Simulation summary

formula  symmetry  theory  result  experimental value
zircon (ZrSiO4)  -  r²SCAN  crystallographic density Dx 4.63 g cm⁻³; decomposition energy ΔEd (compound minus competing phases) -41 meV per atom; cohesive energy per atom 7.02 eV atom⁻¹  density = 4.69 g/cm³ (zircon, 298 K)
Na2Ca2Si5O13  P-1, no. 2  r²SCAN  crystallographic density Dx 2.84 g cm⁻³; decomposition energy ΔEd (compound minus competing phases) 13 meV per atom; cohesive energy per atom 6.03 eV atom⁻¹  -
Na12Hg  Im-3  r²SCAN  crystallographic density Dx 1.75 g cm⁻³; decomposition energy ΔEd (compound minus competing phases) 18 meV per atom; cohesive energy per atom 1.06 eV atom⁻¹; DOS at the Fermi level 0.45 per eV per atom  -
Cu2CdGeSeS3  Cm, no. 8  r²SCAN  crystallographic density Dx 4.92 g cm⁻³; decomposition energy ΔEd (compound minus competing phases) 14 meV per atom; cohesive energy per atom 3.51 eV atom⁻¹  -
double perovskite Sr2AlTaO6  Fm-3m, no. 225  r²SCAN  crystallographic density Dx 6.74 g cm⁻³; decomposition energy ΔEd (compound minus competing phases) -55 meV per atom; cohesive energy per atom 6.59 eV atom⁻¹  -
rhombohedral PbNb2O6  R3m, no. 160  r²SCAN  crystallographic density Dx 6.55 g cm⁻³; decomposition energy ΔEd (compound minus competing phases) 7 meV per atom; cohesive energy per atom 6.24 eV atom⁻¹  density = 6.48 g/cm³ (changbaiite)
Mg5ZnO6  C2/m, no. 12  r2SCAN+U  crystallographic density Dx 4.18 g cm⁻³; decomposition energy ΔEd (compound minus competing phases) 15 meV per atom  -
Hf4ZrC4  I4/m, no. 87  r²SCAN  crystallographic density Dx 11.21 g cm⁻³; decomposition energy ΔEd (compound minus competing phases) 28 meV per atom; cohesive energy per atom 7.83 eV atom⁻¹; DOS at the Fermi level 0.21 per eV per atom  -
CrCoSi2  P21, no. 4  r²SCAN  crystallographic density Dx 6.14 g cm⁻³; decomposition energy ΔEd (compound minus competing phases) 91 meV per atom; cohesive energy per atom 4.66 eV atom⁻¹; DOS at the Fermi level 0.42 per eV per atom  -
Ba2RhCu  P63/mmc, no. 194  r2SCAN+rVV10  crystallographic density Dx 5.31 g cm⁻³; decomposition energy ΔEd (compound minus competing phases) -28 meV per atom; cohesive energy per atom 3.76 eV atom⁻¹; DOS at the Fermi level 0.31 per eV per atom  -
Y5AuSe4  I4/m  r2SCAN+rVV10  crystallographic density Dx 6.57 g cm⁻³; decomposition energy ΔEd (compound minus competing phases) 4 meV per atom; cohesive energy per atom 5.49 eV atom⁻¹; DOS at the Fermi level 0.27 per eV per atom  -
Nd4Sb3  I-43d, no. 220  r2SCAN+rVV10  crystallographic density Dx 7.39 g cm⁻³; decomposition energy ΔEd (compound minus competing phases) 9 meV per atom; DOS at the Fermi level 0.99 per eV per atom  -
B3 BeS  -  r²SCAN  crystallographic density Dx 2.35 g cm⁻³; decomposition energy ΔEd (compound minus competing phases) -1225 meV per atom; cohesive energy per atom 4.59 eV atom⁻¹  density = 2.36 g/cm³ (ZnS type), cohesive energy = 824 kJ/mol (heats of formation)
InAsTe3  P21/c  r²SCAN  crystallographic density Dx 5.16 g cm⁻³; decomposition energy ΔEd (compound minus competing phases) 85 meV per atom; cohesive energy per atom 2.56 eV atom⁻¹  -
titanite-type CaAlTaO5  -  r²SCAN  crystallographic density Dx 5.41 g cm⁻³; decomposition energy ΔEd (compound minus competing phases) 7 meV per atom; cohesive energy per atom 6.80 eV atom⁻¹  -
AcIr3Ga2  P6/mmm, no. 191  r²SCAN  crystallographic density Dx 14.38 g cm⁻³; decomposition energy ΔEd (compound minus competing phases) -63 meV per atom; cohesive energy per atom 5.81 eV atom⁻¹; DOS at the Fermi level 0.52 per eV per atom  -